Simulation summary

* bare Mo(110) versus amorphous Si3N4 with 4.3 NH2 and 4.3 NH per nm², initial uptake of MoCl5 after the inhibitor benzenethiol (100 Pa; a full layer wherever it stays), precursor at 10 Pa: transition-state theory on rev-vdW-DF2//r2SCAN+rVV10 (no better than guessing on published processes) (remark: this method missed its lab check on sticking probabilities; first steps on ideal surfaces, not a film's selectivity; one patch of a glass that a learned potential made; the slab has a lower form; this approach missed its lab check on selectivity; uptake on Mo(110) may be too high; uptake on Si3N4 may be too high) log10 of the relative uptake rate on Mo(110) versus Si3N4 at 250 °C 0.0, log10 of the relative uptake rate on Mo(110) versus Si3N4 at 400 °C 0.5
* densified vitreous SiO2, one NH3 molecule: transition-state theory on r2SCAN+rVV10 (remark: not checked against measurements; the glass is a bond-switching model; may hold only below about 10^5 Pa; uncertain by an order of magnitude or more; a real film may be far more permeable; in some cells a lower path may be missing, or one of the path's saddles is unconfirmed, so the barrier may be too low) log10 of the permeation coefficient in mol/(m·s·Pa) (low-pressure limit, 25 °C, median of 5 cells) -34.4
* amorphous phase of In-Ga-Zn-O with 5:1:3 cation stoichiometry, In atom (neighbours O at 2.05, 2.06, 2.18, 2.18 and 2.21 Å; nearest metal In at 2.98 Å; 5.21 Å from the defect) at an O vacancy (charge +1; the missing O was bonded to 2 In and 2 Zn; nearest metals Zn at 1.7 Å, In at 2.1 Å, In at 2.2 Å, Zn at 2.9 Å and Zn at 3.4 Å): LAK on r2SCAN geometries (remark: not checked against measurements; a learned potential made the glass; the structure isn't a minimum in HSE06; it may ionize in a larger cell; the isotropic part lacks core polarization; this form is never the stable one in HSE06) isotropic hyperfine constant A_iso of ¹¹⁵In 101 MHz, principal value of A(¹¹⁵In) with the smallest magnitude 97.0 MHz, principal value of A(¹¹⁵In) with the second-largest magnitude 98.0 MHz, ¹¹⁵In HFCC (largest-magnitude principal component) 109 MHz
* antipolar o-ZrO2 (Pbca) containing 3.12% Al and 3.12% Y on a cation basis plus compensating V_O on 1.56% of the O sublattice, cell and ions relaxed to zero stress, single Zr30AlYO63 SQS cell: PBEsol (remark: not checked against measurements) shortest edge length of the pseudo-cubic unit cell 5.026 Å, intermediate pseudocubic lattice parameter 5.079 Å, longest pseudocubic axis 5.239 Å
* the gas-phase dissociative ionization e⁻ + Sb(vinyl) → Sb⁺ + C2H3 + 2 e⁻: ωB97M-V//ωB97X-D3(BJ) (remark: not checked against measurements; an atom's spin-orbit lowering may be too small) thermochemical threshold at 0 K 11.09 eV
* isolated Li⁰–Re⁰ atom pair, lowest state found, referenced to the free atoms: scalar-relativistic PBE0 (remark: not checked against measurements) pair potential V(r) at r = 0.4 Å 704.1 eV, pair potential V(r) at r = 0.45 Å 504.8 eV, pair potential V(r) at r = 0.5 Å 368.6 eV, pair potential V(r) at r = 0.6 Å 207.1 eV
* platinum monosilicide (PtSi) (Pnma, no. 62), self-supporting film (orientation (100), thickness 0.84 nm), [010] transport at 300 K, 12 atomic layers, two Si-terminated surfaces with an as-cut outer Si–Pt interlayer distance of 0.96 Å: r2SCAN (remark: not checked against measurements) ballistic electrical conductance per unit width with a rigid -0.2 eV shift of the Fermi level 6.07 G₀/nm, ballistic electrical conductance per unit width with a rigid -0.1 eV shift of the Fermi level 5.90 G₀/nm, ballistic electrical conductance per unit width with a rigid +0.1 eV shift of the Fermi level 5.34 G₀/nm, ballistic electrical conductance per unit width with a rigid +0.2 eV shift of the Fermi level 4.79 G₀/nm
* SiF2I adsorbed on Si-terminated ZrSi2(021) (axes c < a < b): RPBE//rev-vdW-DF2 (remark: the same calculation in rev-vdW-DF2 missed its lab check) ΔE_form (ref. HF(g), SiH4(g), HI(g), H2(g)) -3.16 eV
* titanium(III) nitride (TiN) (Fm-3m, no. 225), V_Ti–I complex, I with 6 N and 4 Ti neighbors, including Ti vacancy formation, chemical potentials from gaseous I2 for I and the pure element for Ti: r2SCAN (remark: not checked against measurements) E_sol (no ZPE) 13.25 eV, E_sol (with ZPE) 13.28 eV
* clean Cu(100), ordered monolayer of the carboxylic acid C7H6O2 (R-COOH → RCOO* + ½ H2, R = phenyl), 4.51 molecules per square nanometre, with 2 in the computational cell: BEEF-vdW on rev-vdW-DF2 geometries (remark: not checked against measurements) reaction energy per molecule relative to the uncoated surface and gas-phase molecules (negative = favorable) -0.93 eV, work function of the bare surface 4.73 eV
* carbon (C) (Fd-3m, no. 227), B interstitial: DD-RSH-CAM (remark: a lower state may be missing; the guest may have taken a host atom's site; this method missed its lab check on levels) 0–0 transition energy for electron capture starting from charge state 0 2.83 eV, structural relaxation energy after a defect of charge 0 captures an electron 0.30 eV, avg. phonon energy (e⁻ capture at q = 0) 117 meV, lower bound on the electron–phonon coupling strength (Huang–Rhys S) for electron capture at defect charge 0 2.6, classical energy barrier to non-radiative electron capture by the defect in charge state 0 5.29 eV, luminescence peak if a centre of charge 0 captures an electron radiatively 2.53 eV
* amorphous ZnSnO3 with one added Na atom, Fermi energy at midgap: r2SCAN+rVV10 on r2SCAN geometries (remark: not checked against measurements; a learned potential made the glass) thermodynamically stable charge state 1 e